{"compound": "MgCuPI", "space_group": "Pmm2", "method": "DFT-PBEsol", "DOS near E_F (about ±0.2 eV) [states/eV per atom]": 0.488, "mean Fermi speed [10⁵ m/s]": 3.296}
{"compound": "Ge2Ga2Te5", "space_group": "P-3m1, #164", "system": "(0001) biaxial strain, ε = -0.5%", "method": "r2SCAN+rVV10", "DOS near E_F (about ±0.2 eV) [states/eV per atom]": 0.345, "half-trace of the in-plane stress tensor (compression negative) [GPa]": -0.455}
{"compound": "NbIr2", "space_group": "C2/m, #12", "system": "keeping the CrIr2 lattice", "method": "DFT-PBEsol", "DOS near E_F (about ±0.2 eV) [states/eV per atom]": 0.827, "Voigt–Reuss–Hill shear modulus [GPa]": 207.3, "Young's modulus E in the Hill approximation [GPa]": 552.7, "ν_VRH": 0.333, "longitudinal sound velocity v_l (polycrystalline) [km/s]": 6.416, "transverse elastic wave velocity in the polycrystal [km/s]": 3.209}
{"compound": "Sn2GePb", "space_group": "I-42d, #122", "system": "+1.5% uniaxial strain parallel to [001]", "method": "DFT-r2SCAN", "DOS near E_F (about ±0.2 eV) [states/eV per atom]": 0.081, "strain energy per atom [meV atom⁻¹]": 0.943, "applied uniaxial stress (σ > 0 for tension) [GPa]": 0.647}
{"compound": "TaGe", "space_group": "P63/mmc, #194", "method": "DFT (LDA)", "DOS near E_F (about ±0.2 eV) [states/eV per atom]": 0.831}
{"compound": "Sc5Ag4Zn", "space_group": "P4/mmm, #123", "system": "-4.5% strain along [110], no Poisson relaxation", "method": "DFT-PBEsol", "DOS near E_F (about ±0.2 eV) [states/eV per atom]": 0.860, "applied uniaxial stress (σ > 0 for tension) [GPa]": -7.472}
{"compound": "HfTa2Se4", "space_group": "C2/m", "method": "DFT-HSE06", "DOS near E_F (about ±0.2 eV) [states/eV per atom]": 0.307}
{"compound": "Ru2CoPt4Ag", "space_group": "P4/mmm, #123", "method": "PBEsol+SOC", "DOS near E_F (about ±0.2 eV) [states/eV per atom]": 1.229, "maximum atom-resolved spin moment [μB]": 1.897, "maximum on-site orbital magnetic moment (absolute value) [μB]": 0.108}